DFT results

Calculations on PdNiGe4 in No. 166 with PBEsol yield an electronic density of states near the Fermi level (within about 0.2 eV) of 0.383 states/eV per atom. With PBEsol, we obtain for LuFe2B2 in I4/mmm an electronic density of states near the Fermi level (within about 0.2 eV) of 0.578 states/eV per atom, a spin polarisation in the vicinity of the Fermi level of -17.45 % and a largest single-site spin moment (m_max) of 1.461 μB. Calculations on PtNiGeSi in Pmc21 with PBEsol yield an electronic density of states near the Fermi level (within about 0.2 eV) of 0.277 states/eV per atom. With revPBE, we obtain for C15 MgZn2 in No. 227 (-3% biaxial strain in the (001) plane) an electronic density of states near the Fermi level (within about 0.2 eV) of 0.245 states/eV per atom. With LDA, we obtain for NbWS2Se2 in No. 156 (-0.8% biaxial strain in the (0001) plane) an electronic density of states near the Fermi level (within about 0.2 eV) of 0.454 states/eV per atom, a strain energy Es of 2.120 meV/atom and an average in-plane stress (tensile positive) of -2.047 GPa. Calculations on CaIn in No. 221 with PBE+SOC yield an electronic density of states near the Fermi level (within about 0.2 eV) of 0.492 states/eV per atom and an avg. Fermi velocity vF of 8.629 10⁵ m/s. With r2SCAN, we obtain for cubic LaTiO3 in Pm-3m an electronic density of states near the Fermi level (within about 0.2 eV) of 0.409 states/eV per atom. Calculations on Y2AuCuSb4 in No. 115 with optB88-vdW yield an electronic density of states near the Fermi level (within about 0.2 eV) of 0.305 states/eV per atom.